According to r²SCAN, Y4PdAg2Al intermetallic in R-3m has an average Y Bader charge of 1.56 e, an average Pd Bader charge of -1.98 e, an average Ag Bader charge of -1.47 e and an average Al Bader charge of -1.32 e.

According to r²SCAN, lithium platinum rhodium oxide (LiPtRhO4) in Imma has an average Li Bader charge of 0.91 e, an average Pt Bader charge of 1.57 e, an average Rh Bader charge of 1.37 e and an average O Bader charge of -0.96 e.

According to r²SCAN, Au2TiSn intermetallic in P4/mmm has an average Au Bader charge of -0.75 e, an average Ti Bader charge of 1.38 e and an average Sn Bader charge of 0.12 e.

According to r2SCAN+rVV10, C12H8CdI2N2 in C2/c has an average N Bader charge of -1.33 e, an average H Bader charge of 0.09 e, an average Cd Bader charge of 1.03 e, an average C Bader charge of 0.17 e and an average I Bader charge of -0.55 e.

According to r2SCAN+U, Ce3PuO8 in Cmmm has an average Ce Bader charge of 2.42 e, an average Pu Bader charge of 2.52 e and an average O Bader charge of -1.22 e.

At the r²SCAN level, CaAuGaAl in C2/m shows an average Ca Bader charge of 1.37 e, an average Au Bader charge of -2.14 e, an average Ga Bader charge of -0.19 e and an average Al Bader charge of 0.96 e.

According to r²SCAN, Ru2Al3 intermetallic in I4/mmm has an average Ru Bader charge of -2.87 e and an average Al Bader charge of 1.91 e.

According to r²SCAN, Mg3Ga7 intermetallic in C2/m has an average Mg Bader charge of 1.56 e and an average Ga Bader charge of -0.67 e.

At the r2SCAN+rVV10 level, Rb2Li2P2S6 in C2/m shows an average Rb Bader charge of 0.84 e, an average Li Bader charge of 0.88 e, an average P Bader charge of 1.30 e and an average S Bader charge of -1.01 e.

At the r²SCAN level, Ca2CuAu4Ga3 in P-4m2 shows an average Ca Bader charge of 1.48 e, an average Cu Bader charge of 0.07 e, an average Au Bader charge of -1.04 e and an average Ga Bader charge of 0.37 e.

At the r²SCAN level, Sr2Zn4AlSn3 in P-4m2 shows an average Sr Bader charge of 1.38 e, an average Zn Bader charge of -0.26 e, an average Al Bader charge of 0.29 e and an average Sn Bader charge of -0.67 e.

According to r²SCAN, Cu7Ga intermetallic in Fm-3m has an average Cu Bader charge of -0.04 e and an average Ga Bader charge of 0.26 e.